Relaxed structures from a DFT study of InAlP2 (P-4m2) with Se on 6.25% of the P sites (1.4×10²¹ cm⁻³); ordered alloy, periodic array of neutral dopants, at the undoped r2SCAN lattice

They can include metastable forms, forms that only their symmetry keeps from distorting, and reference structures, such as a clean host or a free molecule. Many lattices were held, and may come from another functional.

A doped cell (Al8In8P15Se), relaxed in r2SCAN on the undoped crystal's lattice:
{"group": "Fmm2", "cell": {"a": 16.066, "b": 16.066, "c": 11.388}, "sites": [["Al", "8d", 0.1249, 0, 0.6246], ["Al", "8d", 0.1318, 0, 0.1321], ["Al", "16e", 0.1256, 0.2496, 0.1249], ["In", "8c", 0, 0.1248, 0.3757], ["In", "8c", 0, 0.1348, 0.8645], ["In", "16e", 0.2496, 0.1252, 0.3754], ["P", "4a", 0, 0, 0.5122], ["P", "8b", 0.25, 0.25, 0.0117], ["P", "8c", 0, 0.2496, 0.5134], ["P", "8d", 0.2492, 0, 0.5108], ["P", "16e", 0.1247, 0.1254, 0.2391], ["P", "16e", 0.1269, 0.125, 0.7368], ["Se", "4a", 0, 0, 0.0111]]}
